At the r2SCAN+SOC level, hafnium substituting for titanium in Cu3Au-type TiIr3 (1-in-8 replacement) shows a density of states within about 0.4 eV of the Fermi level of 0.691 states/eV per atom.
According to PBEsol, zinc substituting for arsenic in Cu3AsS4 in P-43m, cubic (1-in-8 replacement) has a density of states within about 0.4 eV of the Fermi level of 0.437 states/eV per atom.
At the LDA level, ordered Ba0.5Sr0.5NiPb3 in Amm2, orthorhombic shows a density of states within about 0.4 eV of the Fermi level of 0.460 states/eV per atom.
At the MS0 level, Li substituting for Mg in Mg2AuAg in Fm-3m (1 in 16) shows a density of states within about 0.4 eV of the Fermi level of 0.263 states/eV per atom.
At the r2SCAN+rVV10+SOC level, silver substituting for gold (next to 2 Si) in Ba2Au3Si in Pmm2, orthorhombic (1-in-12 replacement) shows a density of states within about 0.4 eV of the Fermi level of 0.527 states/eV per atom.
At the HSE06 level, scandium substituting for tantalum (site 1 of 3) in Ti5Ta5W2 in C2/m, monoclinic (1-in-15 replacement) shows a density of states within about 0.4 eV of the Fermi level of 0.917 states/eV per atom.
At the r2SCAN level, a neutral cobalt-on-molybdenum antisite in MoCo3 in I4/mmm, tetragonal (32-atom host supercell) shows a density of states within about 0.4 eV of the Fermi level of 0.899 states/eV per atom, a spin polarisation near the Fermi level of -36.22 %, a net spin moment of the cell of 27.11 μB and a largest spin moment on one atom of 2.057 μB.
According to PBEsol, a neutral palladium-on-molybdenum antisite in MoPd4 in R-3m, rhombohedral (35-atom host supercell) has a density of states within about 0.4 eV of the Fermi level of 1.137 states/eV per atom.